Computed values

With r²SCAN, we obtain for Th<sub>2</sub>N<sub>2</sub>S (No. 164) a number of electrons in occupied 3p states per S atom of 4.6 and a S 3p-band center vs. VBM (occupied states) of -2.56 eV. Calculations on the Y-Ag-Al compound Y<sub>4</sub>Ag<sub>3</sub>Al (No. 25) with r²SCAN yield a number of electrons in occupied 4d states per Y atom of 2.0, a DOS-weighted average of E − E<sub>F</sub> over occupied Y 4d states of -1.64 eV, a number of electrons in occupied 4d states per Ag atom of 9.7, a DOS-weighted average of E − E<sub>F</sub> over occupied Ag 4d states of -5.34 eV, a number of electrons in occupied 3p states per Al atom of 2.6 and a DOS-weighted average of E − E<sub>F</sub> over occupied Al 3p states of -1.70 eV. Calculations on the V-Mn-Al compound VMn<sub>6</sub>Al<sub>5</sub> (No. 71) with r²SCAN yield a number of electrons in occupied 3d states per V atom of 3.9, a DOS-weighted average of E − E<sub>F</sub> over occupied V 3d states of -2.31 eV, a number of electrons in occupied 3d states per Mn atom of 5.8, a DOS-weighted average of E − E<sub>F</sub> over occupied Mn 3d states of -2.93 eV, a number of electrons in occupied 3p states per Al atom of 2.6 and a DOS-weighted average of E − E<sub>F</sub> over occupied Al 3p states of -3.86 eV. With r²SCAN, we obtain for the scandium iridium silicide Sc<sub>2</sub>Ir<sub>5</sub>Si<sub>3</sub> (No. 36) a number of electrons in occupied 3d states per Sc atom of 1.9, a DOS-weighted average of E − E<sub>F</sub> over occupied Sc 3d states of -2.71 eV, a number of electrons in occupied 5d states per Ir atom of 8.1, a DOS-weighted average of E − E<sub>F</sub> over occupied Ir 5d states of -3.49 eV, a number of electrons in occupied 3p states per Si atom of 2.9 and a DOS-weighted average of E − E<sub>F</sub> over occupied Si 3p states of -4.76 eV. Calculations on the Hf-Pd-Zn compound HfPd<sub>2</sub>Zn<sub>2</sub> (No. 15) with r²SCAN yield a number of electrons in occupied 5d states per Hf atom of 3.3, a DOS-weighted average of E − E<sub>F</sub> over occupied Hf 5d states of -2.96 eV, a number of electrons in occupied 4d states per Pd atom of 9.3, a DOS-weighted average of E − E<sub>F</sub> over occupied Pd 4d states of -3.82 eV, a number of electrons in occupied 3d states per Zn atom of 9.9 and a DOS-weighted average of E − E<sub>F</sub> over occupied Zn 3d states of -7.74 eV. Calculations on the Hf-Ir-Pt compound Hf<sub>2</sub>Ir<sub>5</sub>Pt (No. 55) with r²SCAN yield a number of electrons in occupied 5d states per Hf atom of 3.0, a DOS-weighted average of E − E<sub>F</sub> over occupied Hf 5d states of -3.39 eV, a number of electrons in occupied 5d states per Ir atom of 7.9, a DOS-weighted average of E − E<sub>F</sub> over occupied Ir 5d states of -3.03 eV, a number of electrons in occupied 5d states per Pt atom of 8.8 and a DOS-weighted average of E − E<sub>F</sub> over occupied Pt 5d states of -3.98 eV. With r²SCAN, we obtain for Zn<sub>2</sub>SiO<sub>4</sub>-III (No. 62) a number of electrons in occupied 3d states per Zn atom of 9.9, a Zn 3d-band center vs. VBM (occupied states) of -4.03 eV, a number of electrons in occupied 3p states per Si atom of 0.9, a Si 3p-band center vs. VBM (occupied states) of -4.28 eV, a number of electrons in occupied 2p states per O atom of 5.3 and an O 2p-band center vs. VBM (occupied states) of -2.87 eV. Calculations on C<sub>13</sub>H<sub>11</sub>N<sub>3</sub>O<sub>3</sub>S (No. 5) with r2SCAN+rVV10 yield a number of electrons in occupied 2p states per C atom of 2.6, a C 2p-band center vs. VBM (occupied states) of -5.42 eV, a number of electrons in occupied 1s states per H atom of 0.6, a H 1s-band center vs. VBM (occupied states) of -5.61 eV, a number of electrons in occupied 2p states per O atom of 4.3 and an O 2p-band center vs. VBM (occupied states) of -4.37 eV. Calculations on the Ca-Ir-Ga compound Ca<sub>2</sub>IrGa (No. 160) with r2SCAN+rVV10 yield a number of electrons in occupied 5d states per Ir atom of 8.4, a DOS-weighted average of E − E<sub>F</sub> over occupied Ir 5d states of -2.48 eV, a number of electrons in occupied 4s states per Ga atom of 1.4, a DOS-weighted average of E − E<sub>F</sub> over occupied Ga 4s states of -6.94 eV, a number of electrons in occupied 4p states per Ga atom of 2.6 and a DOS-weighted average of E − E<sub>F</sub> over occupied Ga 4p states of -3.04 eV. With r2SCAN+rVV10, we obtain for C<sub>16</sub>H<sub>28</sub>N<sub>2</sub>O<sub>16</sub>S<sub>2</sub> (No. 2) a number of electrons in occupied 2p states per C atom of 2.7, a C 2p-band center vs. VBM (occupied states) of -5.14 eV, a number of electrons in occupied 1s states per H atom of 0.5, a H 1s-band center vs. VBM (occupied states) of -6.75 eV, a number of electrons in occupied 2p states per O atom of 4.8 and an O 2p-band center vs. VBM (occupied states) of -3.94 eV. With r2SCAN+rVV10, we obtain for C<sub>14</sub>H<sub>11</sub>N<sub>5</sub> (No. 2) a number of electrons in occupied 2p states per C atom of 2.7, a C 2p-band center vs. VBM (occupied states) of -4.79 eV, a number of electrons in occupied 1s states per H atom of 0.7, a H 1s-band center vs. VBM (occupied states) of -5.28 eV, a number of electrons in occupied 2p states per N atom of 3.6 and a N 2p-band center vs. VBM (occupied states) of -3.57 eV. With r2SCAN+rVV10, we obtain for the platinum gold selenide PtAuSe<sub>4</sub> (No. 12) a number of electrons in occupied 5d states per Pt atom of 8.5, a DOS-weighted average of E − E<sub>F</sub> over occupied Pt 5d states of -4.36 eV, a number of electrons in occupied 5d states per Au atom of 9.3, a DOS-weighted average of E − E<sub>F</sub> over occupied Au 5d states of -4.98 eV, a number of electrons in occupied 4p states per Se atom of 4.3 and a DOS-weighted average of E − E<sub>F</sub> over occupied Se 4p states of -3.95 eV. Calculations on GeSeBr (No. 12) with r2SCAN+rVV10 yield a number of electrons in occupied 4s states per Ge atom of 1.3, a Ge 4s-band center vs. VBM (occupied states) of -9.43 eV, a number of electrons in occupied 4p states per Ge atom of 2.3, a number of electrons in occupied 4p states per Se atom of 4.3, a Se 4p-band center vs. VBM (occupied states) of -2.39 eV and a number of electrons in occupied 4p states per Br atom of 5.2. Calculations on the scandium copper aluminum germanide Sc<sub>3</sub>CuAl<sub>3</sub>Ge<sub>2</sub> (No. 189) with r²SCAN yield a number of electrons in occupied 3d states per Sc atom of 1.9, a DOS-weighted average of E − E<sub>F</sub> over occupied Sc 3d states of -2.18 eV, a number of electrons in occupied 3d states per Cu atom of 9.7, a DOS-weighted average of E − E<sub>F</sub> over occupied Cu 3d states of -4.20 eV, a number of electrons in occupied 3p states per Al atom of 2.4 and a DOS-weighted average of E − E<sub>F</sub> over occupied Al 3p states of -3.85 eV. With r2SCAN+rVV10, we obtain for the rubidium plutonium zirconium selenide Rb<sub>2</sub>PuZrSe<sub>4</sub> (No. 10) a number of electrons in occupied 4p states per Se atom of 4.8 and a DOS-weighted average of E − E<sub>F</sub> over occupied Se 4p states of -3.67 eV. Calculations on KAmHP3O10 (P-1) with r²SCAN yield a number of electrons in occupied 3p states per K atom of 6.0, a K 3p-band center vs. VBM (occupied states) of -12.87 eV, a number of electrons in occupied 6d states per Am atom of 1.1, an Am 6d-band center vs. VBM (occupied states) of -5.36 eV, a number of electrons in occupied 5f states per Am atom of 6.2 and an Am 5f-band center vs. VBM (occupied states) of -0.44 eV. With r²SCAN, we obtain for the barium palladium arsenide BaPd<sub>4</sub>As<sub>6</sub> (No. 15) a number of electrons in occupied 4p states per As atom of 3.5 and a DOS-weighted average of E − E<sub>F</sub> over occupied As 4p states of -3.43 eV. With r2SCAN+rVV10, we obtain for Ba<sub>3</sub>AsOCl (No. 11) a number of electrons in occupied 5p states per Ba atom of 5.9, a Ba 5p-band center vs. VBM (occupied states) of -12.71 eV, a number of electrons in occupied 4s states per As atom of 1.8, an As 4s-band center vs. VBM (occupied states) of -8.43 eV, a number of electrons in occupied 4p states per As atom of 4.9 and an As 4p-band center vs. VBM (occupied states) of -0.50 eV. With r2SCAN+rVV10, we obtain for C8H8S4 (P21/c) a number of electrons in occupied 2p states per C atom of 3.1, a number of electrons in occupied 1s states per H atom of 0.7, a H 1s-band center vs. VBM (occupied states) of -5.26 eV, a number of electrons in occupied 3p states per S atom of 4.0 and a S 3p-band center vs. VBM (occupied states) of -3.79 eV. Calculations on LaCrSi (Pnma) with r²SCAN yield a number of electrons in occupied 3p states per Si atom of 3.2 and a Si 3p-band center vs. VBM (occupied states) of -2.18 eV. With r2SCAN+rVV10, we obtain for SrSnGe<sub>2</sub>S<sub>6</sub> (No. 15) a number of electrons in occupied 5s states per Sn atom of 1.9, a Sn 5s-band center vs. VBM (occupied states) of -5.01 eV, a number of electrons in occupied 5p states per Sn atom of 1.5, a number of electrons in occupied 4s states per Ge atom of 1.2, a Ge 4s-band center vs. VBM (occupied states) of -10.30 eV and a number of electrons in occupied 4p states per Ge atom of 2.1. Calculations on the iridium zinc boride IrZnB (No. 11) with r²SCAN yield a number of electrons in occupied 5d states per Ir atom of 8.0, a DOS-weighted average of E − E<sub>F</sub> over occupied Ir 5d states of -3.83 eV, a number of electrons in occupied 3d states per Zn atom of 10, a DOS-weighted average of E − E<sub>F</sub> over occupied Zn 3d states of -7.38 eV, a number of electrons in occupied 2p states per B atom of 2.6 and a DOS-weighted average of E − E<sub>F</sub> over occupied B 2p states of -5.30 eV. Calculations on MoAl5 (P6322) with r²SCAN yield a number of electrons in occupied 4d states per Mo atom of 5.8, a DOS-weighted average of E − E<sub>F</sub> over occupied Mo 4d states of -2.17 eV, a number of electrons in occupied 3p states per Al atom of 2.1 and a DOS-weighted average of E − E<sub>F</sub> over occupied Al 3p states of -4.34 eV. Calculations on the Ca-Y-Zn-In compound CaYZnIn (No. 99) with r²SCAN yield a number of electrons in occupied 4d states per Y atom of 2.4, a DOS-weighted average of E − E<sub>F</sub> over occupied Y 4d states of -1.79 eV, a number of electrons in occupied 3d states per Zn atom of 10, a DOS-weighted average of E − E<sub>F</sub> over occupied Zn 3d states of -7.24 eV, a number of electrons in occupied 5s states per In atom of 1.4 and a DOS-weighted average of E − E<sub>F</sub> over occupied In 5s states of -5.43 eV.